{"compound": "zinc-blende aluminum monophosphide", "space_group": "F-43m", "system": "+1.6% uniaxial strain along [110], other dimensions held", "method": "B3LYP", "computed lowest direct band-gap energy E_dir [eV]": 4.458, "experimental value": "unstrained AlP (zincblende, F-43m): smallest direct gap 3.62 eV (298 K)"}